A hydrogen interstitial defect paired with a fluorine interstitial defect in monoclinic hafnium oxide (space group P21/c, monoclinic) (charge -1, spin 1/2, about C1 symmetry, nucleus: Hf with 7 O at 2.07 to 2.25 Å, 3.19 Å from the atom with the most spin) was studied in hybrid DFT (HSE06) (remark: hardly checked against measurements for such a metal; this charge is never the stable one; the orbital term is left out, and may be large; the isotropic part lacks core polarization), where its hafnium-177 hyperfine interaction tensor eigenvalue closest to zero equals -8.00 MHz, its ¹⁷⁷Hf principal hyperfine coupling constant (middle by magnitude) equals -23.6 MHz and its ¹⁷⁷Hf A-tensor eigenvalue of largest magnitude equals -26.1 MHz.